Simulation summary

Sn4As3P in Pm-3m, cubic
functional: GGA-PBE
mean density of states in a window of roughly ±0.4 eV centred on E_F: 0.365 states/eV per atom

Ta2W3CN4 in P-6m2, P substituting for C, 1 in 4
functional: rSCAN
mean density of states in a window of roughly ±0.4 eV centred on E_F: 0.346 states/eV per atom

Ta3TiO8 in P2/m, monoclinic
functional: GGA-PBE
mean density of states in a window of roughly ±0.4 eV centred on E_F: 0.440 states/eV per atom
spin polarization ratio near the Fermi energy: 15.33 %
largest atomic spin magnetic moment: 0.339 μB

Ni2WFe7 in Amm2, orthorhombic
functional: WC
mean density of states in a window of roughly ±0.4 eV centred on E_F: 0.813 states/eV per atom
spin polarization ratio near the Fermi energy: -6.74 %
largest atomic spin magnetic moment: 2.561 μB

HfMoN2 in P3m1
functional: GGA-PBE
mean density of states in a window of roughly ±0.4 eV centred on E_F: 0.537 states/eV per atom

NiPtSi in P31m, In substituting for Si (next to 6 Ni and 3 Pt), 1 in 9
functional: GGA-PBEsol
mean density of states in a window of roughly ±0.4 eV centred on E_F: 0.378 states/eV per atom

IrRuBr6 in P-31m, trigonal, I substituting for Br (I(Br)), sublattice concentration 1/18
functional: PBE+D3(BJ)
mean density of states in a window of roughly ±0.4 eV centred on E_F: 0.380 states/eV per atom

NbTa2C3 in P-3m1, trigonal, neutral C vacancy (V(C)) (next to 3 Nb and 3 Ta), supercell of 24 atoms
functional: r²SCAN
mean density of states in a window of roughly ±0.4 eV centred on E_F: 0.348 states/eV per atom

Si4GeC3 in P-43m, P substituting for Ge, 1 in 4
functional: vdW-DF2
mean density of states in a window of roughly ±0.4 eV centred on E_F: 0.043 states/eV per atom

B1 aluminum arsenide
functional: LDA
mean density of states in a window of roughly ±0.4 eV centred on E_F: 0.360 states/eV per atom

Nb2C (diniobium carbide) in P-3m1, trigonal, S substituting for C (S(C)), doped with 25% sulfur
functional: GGA-PBE
mean density of states in a window of roughly ±0.4 eV centred on E_F: 0.529 states/eV per atom

VNbO4 in Cmmm
functional: r²SCAN
mean density of states in a window of roughly ±0.4 eV centred on E_F: 0.407 states/eV per atom
spin polarization ratio near the Fermi energy: 85.95 %
largest atomic spin magnetic moment: 1.677 μB

MnSb in P63/mmc, Cr substituting for Mn, 1 in 16
functional: GGA-PBEsol
mean density of states in a window of roughly ±0.4 eV centred on E_F: 0.801 states/eV per atom
spin polarization ratio near the Fermi energy: -27.95 %
cell spin magnetic moment: 45.11 μB
largest atomic spin magnetic moment: 2.904 μB

Co3Al8 in C2/m, neutral Al vacancy (site 4 of 4), 33-atom cell
functional: LDA
mean density of states in a window of roughly ±0.4 eV centred on E_F: 0.391 states/eV per atom

ZnLa3O4 in P-43m, cubic
functional: r²SCAN
remark: doubtful
mean density of states in a window of roughly ±0.4 eV centred on E_F: 0.497 states/eV per atom

WP in P-6m2
functional: optB88-vdW
mean density of states in a window of roughly ±0.4 eV centred on E_F: 0.372 states/eV per atom